First-principles data

Q: What does DSH give for B substituting for C in K2MgC2O6 (R-3m) (1 in 8)?
A: The calculated maximum bandgap in the neighbourhood of the Fermi energy is 5.386 eV, the calculated energy gap between occupied and unoccupied states is 4.091 eV, the total spin magnetic moment of the cell is 1 μ_B and the largest local magnetic moment (spin contribution) is 0.282 μ_B.

Q: What does DFT-LDA give for Si substituting for Ga in Mo2GaC MAX phase (P63/mmc) (1 in 8)?
A: The electronic DOS in a window of about ±0.4 eV centered on the Fermi energy is 0.576 states/eV per atom.

Task: estimate the HSEsol result for MnCo2Ga3 (P4/mmm).
Answer: electronic DOS in a window of about ±0.2 eV centered on the Fermi energy 0.218 states/eV per atom, spin polarization ratio near the Fermi energy -23.28 % and largest local magnetic moment (spin contribution) 3.361 μ_B

Task: estimate the DFT (PBEsol) result for CoPS (Pmn21).
Answer: bulk modulus B 175 GPa